1. beryllium diphosphide (P2₁): HSE06 net magnetic moment μ 0.00 μB/atom
2. KTl₆In₇S₁₄ (R3̄): r2SCAN net magnetic moment μ 0.00 μB/atom
3. Zr4B6Se (P-6m2): r2SCAN net magnetic moment μ 0.00 μB/atom
4. TaNbO2I4 (P1): r2SCAN+D4 net magnetic moment μ 0.00 μB/atom
5. Zr₃Ta₂Sn₃ (P6₃/mcm): r2SCAN net magnetic moment μ 0.00 μB/atom
6. laurite (ruthenium(IV) sulfide): HSE06 net magnetic moment μ 0.00 μB/atom
7. GeCl₃ (R3̄c): r2SCAN+rVV10 net magnetic moment μ 0.00 μB/atom
8. ordered Ga₀.₇₅Al₀.₂₅N (P6₃mc): r2SCAN net magnetic moment μ 0.00 μB/atom
9. Zn4Ga2As3I5 (Pmm2): r2SCAN net magnetic moment μ 0.00 μB/atom
10. CuGaAlF₇ (P1̄): r2SCAN+D4 net magnetic moment μ 0.00 μB/atom
11. dicobalt silicide (Fm3̄m): r2SCAN (remark: the magnetic order is undecided) net magnetic moment μ 0.00 μB/atom
12. CdGa25P25S (R3): r2SCANh net magnetic moment μ 0.00 μB/atom